{"formula": "Sn2In3NiCa3", "sg": "No. 189", "xc": "r2SCAN", "ωp [eV]": 3.18, "root-mean-square Fermi velocity [×10⁵ m/s]": 5.95, "ρλ [×10⁻¹⁶ Ω m²]": 30.6, "minimum unscreened plasma frequency [eV]": 3.13, "ωp,max [eV]": 3.29, "electrical resistivity times electron mean free path (ρ·λ) for transport along the best axis [×10⁻¹⁶ Ω m²]": 27.2}
{"formula": "Al18V2Mg3", "sg": "No. 227", "xc": "r2SCAN", "ωp [eV]": 2.39, "root-mean-square Fermi velocity [×10⁵ m/s]": 3.02, "ρλ [×10⁻¹⁶ Ω m²]": 29.0}
{"formula": "Zn3ReZr4", "sg": "No. 123", "xc": "r2SCAN", "ωp [eV]": 2.77, "root-mean-square Fermi velocity [×10⁵ m/s]": 3.73, "ρλ [×10⁻¹⁶ Ω m²]": 25.0, "minimum unscreened plasma frequency [eV]": 1.69, "ωp,max [eV]": 3.18, "electrical resistivity times electron mean free path (ρ·λ) for transport along the best axis [×10⁻¹⁶ Ω m²]": 19.5}
{"formula": "Ni5Co2Mn", "sg": "No. 42", "xc": "r2SCAN", "ωp [eV]": 5.67, "root-mean-square Fermi velocity [×10⁵ m/s]": 4.37, "ρλ [×10⁻¹⁶ Ω m²]": 9.85, "minimum unscreened plasma frequency [eV]": 5.50, "ωp,max [eV]": 5.96, "electrical resistivity times electron mean free path (ρ·λ) for transport along the best axis [×10⁻¹⁶ Ω m²]": 7.81}
{"formula": "W2Ta6Ti", "sg": "No. 12", "xc": "r2SCAN", "ωp [eV]": 5.46, "root-mean-square Fermi velocity [×10⁵ m/s]": 4.49, "ρλ [×10⁻¹⁶ Ω m²]": 7.74, "minimum unscreened plasma frequency [eV]": 4.11, "ωp,max [eV]": 7.06, "electrical resistivity times electron mean free path (ρ·λ) for transport along the best axis [×10⁻¹⁶ Ω m²]": 4.68}
{"formula": "In5Pd13", "sg": "No. 12", "xc": "r2SCAN", "ωp [eV]": 4.04, "root-mean-square Fermi velocity [×10⁵ m/s]": 6.39, "ρλ [×10⁻¹⁶ Ω m²]": 20.4, "minimum unscreened plasma frequency [eV]": 3.50, "ωp,max [eV]": 4.40, "electrical resistivity times electron mean free path (ρ·λ) for transport along the best axis [×10⁻¹⁶ Ω m²]": 17.2}
{"formula": "Hf4AgS8", "sg": "No. 216", "xc": "r2SCAN", "ωp [eV]": 2.26, "root-mean-square Fermi velocity [×10⁵ m/s]": 3.93, "ρλ [×10⁻¹⁶ Ω m²]": 38.5}
{"formula": "GaCuRhCa2", "sg": "No. 44", "xc": "r2SCAN", "ωp [eV]": 4.36, "root-mean-square Fermi velocity [×10⁵ m/s]": 5.75, "ρλ [×10⁻¹⁶ Ω m²]": 16.3, "minimum unscreened plasma frequency [eV]": 2.76, "ωp,max [eV]": 6.17, "electrical resistivity times electron mean free path (ρ·λ) for transport along the best axis [×10⁻¹⁶ Ω m²]": 9.21}
{"formula": "GaYb3C", "sg": "No. 221", "xc": "r2SCAN", "ωp [eV]": 2.65, "root-mean-square Fermi velocity [×10⁵ m/s]": 1.61, "ρλ [×10⁻¹⁶ Ω m²]": 14.6, "degree of transport spin polarisation [%]": -5}
{"formula": "Pt3Hf7", "sg": "No. 186", "xc": "r2SCAN", "ωp [eV]": 1.66, "root-mean-square Fermi velocity [×10⁵ m/s]": 1.49, "ρλ [×10⁻¹⁶ Ω m²]": 30.6, "minimum unscreened plasma frequency [eV]": 1.65, "ωp,max [eV]": 1.67, "electrical resistivity times electron mean free path (ρ·λ) for transport along the best axis [×10⁻¹⁶ Ω m²]": 29.8}
{"formula": "NiRh5Ga4", "sg": "P4/mmm", "xc": "r2SCAN", "ωp [eV]": 3.89, "root-mean-square Fermi velocity [×10⁵ m/s]": 4.63, "ρλ [×10⁻¹⁶ Ω m²]": 19.6, "minimum unscreened plasma frequency [eV]": 3.41, "ωp,max [eV]": 4.10, "electrical resistivity times electron mean free path (ρ·λ) for transport along the best axis [×10⁻¹⁶ Ω m²]": 16.6}
{"formula": "Zn4Ag2Cu", "sg": "No. 1", "xc": "r2SCAN", "ωp [eV]": 6.92, "root-mean-square Fermi velocity [×10⁵ m/s]": 10.6, "ρλ [×10⁻¹⁶ Ω m²]": 11.6, "minimum unscreened plasma frequency [eV]": 6.59, "ωp,max [eV]": 7.24, "electrical resistivity times electron mean free path (ρ·λ) for transport along the best axis [×10⁻¹⁶ Ω m²]": 10.9}
{"formula": "Zn4MnMg", "sg": "No. 216", "xc": "r2SCAN", "ωp [eV]": 3.71, "root-mean-square Fermi velocity [×10⁵ m/s]": 6.06, "ρλ [×10⁻¹⁶ Ω m²]": 23.3}
{"formula": "PtLa3Si3", "sg": "No. 44", "xc": "r2SCAN", "ωp [eV]": 1.80, "root-mean-square Fermi velocity [×10⁵ m/s]": 2.33, "ρλ [×10⁻¹⁶ Ω m²]": 39.5, "minimum unscreened plasma frequency [eV]": 0.86, "ωp,max [eV]": 2.30, "electrical resistivity times electron mean free path (ρ·λ) for transport along the best axis [×10⁻¹⁶ Ω m²]": 25.4}
{"formula": "Ga3Pt4TaY2", "sg": "No. 115", "xc": "r2SCAN", "ωp [eV]": 2.71, "root-mean-square Fermi velocity [×10⁵ m/s]": 2.77, "ρλ [×10⁻¹⁶ Ω m²]": 21.1, "minimum unscreened plasma frequency [eV]": 1.69, "ωp,max [eV]": 3.10, "electrical resistivity times electron mean free path (ρ·λ) for transport along the best axis [×10⁻¹⁶ Ω m²]": 16.3}
{"formula": "YRu2BC", "sg": "Cmcm", "xc": "r2SCAN", "ωp [eV]": 3.78, "root-mean-square Fermi velocity [×10⁵ m/s]": 3.15, "ρλ [×10⁻¹⁶ Ω m²]": 12.1, "minimum unscreened plasma frequency [eV]": 2.81, "ωp,max [eV]": 4.20, "electrical resistivity times electron mean free path (ρ·λ) for transport along the best axis [×10⁻¹⁶ Ω m²]": 9.45}
{"formula": "La12AlSi5", "sg": "Immm", "xc": "r2SCAN", "ωp [eV]": 1.45, "root-mean-square Fermi velocity [×10⁵ m/s]": 1.79, "ρλ [×10⁻¹⁶ Ω m²]": 45.6, "minimum unscreened plasma frequency [eV]": 1.32, "ωp,max [eV]": 1.55, "electrical resistivity times electron mean free path (ρ·λ) for transport along the best axis [×10⁻¹⁶ Ω m²]": 40.5}
{"formula": "MnNi8", "sg": "I4/mmm", "xc": "r2SCAN", "ωp [eV]": 5.79, "root-mean-square Fermi velocity [×10⁵ m/s]": 4.13, "ρλ [×10⁻¹⁶ Ω m²]": 8.55, "minimum unscreened plasma frequency [eV]": 5.68, "ωp,max [eV]": 5.84, "electrical resistivity times electron mean free path (ρ·λ) for transport along the best axis [×10⁻¹⁶ Ω m²]": 8.54}
{"formula": "GaYCa", "sg": "No. 62", "xc": "r2SCAN", "ωp [eV]": 0.89, "root-mean-square Fermi velocity [×10⁵ m/s]": 3.26, "ρλ [×10⁻¹⁶ Ω m²]": 211, "minimum unscreened plasma frequency [eV]": 0.74, "ωp,max [eV]": 1.03, "electrical resistivity times electron mean free path (ρ·λ) for transport along the best axis [×10⁻¹⁶ Ω m²]": 166}
{"formula": "Ni3Nb2Si", "sg": "No. 194", "xc": "r2SCAN", "ωp [eV]": 3.11, "root-mean-square Fermi velocity [×10⁵ m/s]": 2.86, "ρλ [×10⁻¹⁶ Ω m²]": 15.8, "minimum unscreened plasma frequency [eV]": 2.77, "ωp,max [eV]": 3.69, "electrical resistivity times electron mean free path (ρ·λ) for transport along the best axis [×10⁻¹⁶ Ω m²]": 11.7}
{"formula": "Ti5B6", "sg": "No. 65", "xc": "r2SCAN", "ωp [eV]": 3.86, "root-mean-square Fermi velocity [×10⁵ m/s]": 4.06, "ρλ [×10⁻¹⁶ Ω m²]": 13.7, "minimum unscreened plasma frequency [eV]": 2.63, "ωp,max [eV]": 5.41, "electrical resistivity times electron mean free path (ρ·λ) for transport along the best axis [×10⁻¹⁶ Ω m²]": 7.08}
{"formula": "YbSi2", "sg": "P6/mmm", "xc": "r2SCAN", "ωp [eV]": 3.88, "root-mean-square Fermi velocity [×10⁵ m/s]": 5.17, "ρλ [×10⁻¹⁶ Ω m²]": 18.1, "minimum unscreened plasma frequency [eV]": 3.24, "ωp,max [eV]": 4.16, "electrical resistivity times electron mean free path (ρ·λ) for transport along the best axis [×10⁻¹⁶ Ω m²]": 16.4}
{"formula": "Ir3Zn2Ga", "sg": "Cmmm", "xc": "r2SCAN", "ωp [eV]": 7.03, "root-mean-square Fermi velocity [×10⁵ m/s]": 9.69, "ρλ [×10⁻¹⁶ Ω m²]": 9.83, "minimum unscreened plasma frequency [eV]": 6.96, "ωp,max [eV]": 7.17, "electrical resistivity times electron mean free path (ρ·λ) for transport along the best axis [×10⁻¹⁶ Ω m²]": 9.40}
{"formula": "In4I4Br", "sg": "C2/m", "xc": "r2SCAN+rVV10", "ωp [eV]": 1.80, "root-mean-square Fermi velocity [×10⁵ m/s]": 3.16, "ρλ [×10⁻¹⁶ Ω m²]": 51.1, "minimum unscreened plasma frequency [eV]": 1.30, "ωp,max [eV]": 2.23, "electrical resistivity times electron mean free path (ρ·λ) for transport along the best axis [×10⁻¹⁶ Ω m²]": 35.0}
{"formula": "Sc5Zr", "sg": "P-62m", "xc": "r2SCAN", "ωp [eV]": 2.12, "root-mean-square Fermi velocity [×10⁵ m/s]": 2.11, "ρλ [×10⁻¹⁶ Ω m²]": 24.8, "minimum unscreened plasma frequency [eV]": 1.78, "ωp,max [eV]": 2.68, "electrical resistivity times electron mean free path (ρ·λ) for transport along the best axis [×10⁻¹⁶ Ω m²]": 15.2}
{"formula": "La2MgIr3Sb4", "sg": "P-4m2", "xc": "r2SCAN", "ωp [eV]": 3.78, "root-mean-square Fermi velocity [×10⁵ m/s]": 6.16, "ρλ [×10⁻¹⁶ Ω m²]": 22.0, "minimum unscreened plasma frequency [eV]": 2.61, "ωp,max [eV]": 4.24, "electrical resistivity times electron mean free path (ρ·λ) for transport along the best axis [×10⁻¹⁶ Ω m²]": 18.0}
{"formula": "In6Mg2Sr", "sg": "No. 71", "xc": "r2SCAN", "ωp [eV]": 4.05, "root-mean-square Fermi velocity [×10⁵ m/s]": 7.34, "ρλ [×10⁻¹⁶ Ω m²]": 23.3, "minimum unscreened plasma frequency [eV]": 3.02, "ωp,max [eV]": 5.00, "electrical resistivity times electron mean free path (ρ·λ) for transport along the best axis [×10⁻¹⁶ Ω m²]": 15.4}
{"formula": "TiFe22B6", "sg": "Fm-3m", "xc": "r2SCAN", "ωp [eV]": 1.98, "root-mean-square Fermi velocity [×10⁵ m/s]": 1.80, "ρλ [×10⁻¹⁶ Ω m²]": 31.1, "degree of transport spin polarisation [%]": 55}
{"formula": "In5Ag2La4", "sg": "No. 10", "xc": "r2SCAN", "ωp [eV]": 3.16, "root-mean-square Fermi velocity [×10⁵ m/s]": 3.68, "ρλ [×10⁻¹⁶ Ω m²]": 19.9, "minimum unscreened plasma frequency [eV]": 2.32, "ωp,max [eV]": 4.00, "electrical resistivity times electron mean free path (ρ·λ) for transport along the best axis [×10⁻¹⁶ Ω m²]": 13.6}
{"formula": "FeEu2SbO6", "sg": "No. 12", "xc": "r2SCAN+U", "ωp [eV]": 0.49, "root-mean-square Fermi velocity [×10⁵ m/s]": 0.30, "ρλ [×10⁻¹⁶ Ω m²]": 65.3, "minimum unscreened plasma frequency [eV]": 0.38, "ωp,max [eV]": 0.58, "electrical resistivity times electron mean free path (ρ·λ) for transport along the best axis [×10⁻¹⁶ Ω m²]": 50.0}
{"formula": "Rh4La2SbAs3", "sg": "No. 115", "xc": "r2SCAN", "ωp [eV]": 3.49, "root-mean-square Fermi velocity [×10⁵ m/s]": 4.13, "ρλ [×10⁻¹⁶ Ω m²]": 17.7, "minimum unscreened plasma frequency [eV]": 2.71, "ωp,max [eV]": 3.82, "electrical resistivity times electron mean free path (ρ·λ) for transport along the best axis [×10⁻¹⁶ Ω m²]": 14.8}
{"formula": "CoFe4Zr5", "sg": "No. 123", "xc": "r2SCAN", "ωp [eV]": 3.27, "root-mean-square Fermi velocity [×10⁵ m/s]": 3.65, "ρλ [×10⁻¹⁶ Ω m²]": 18.1, "minimum unscreened plasma frequency [eV]": 2.89, "ωp,max [eV]": 3.45, "electrical resistivity times electron mean free path (ρ·λ) for transport along the best axis [×10⁻¹⁶ Ω m²]": 16.0}